crystal; case; functional; remark; bond-averaged H-Cu ICOHP for added H atoms with Cu coordination number 3 [eV]; average H–Cu ICOBI of added H atoms coordinated to 3 Cu
initially bare Cu(110), after adsorbing 2.8 H per nm²; 0.72 nm² cell; r2SCAN+rVV10; from a provisional projection; -1.31; 0.17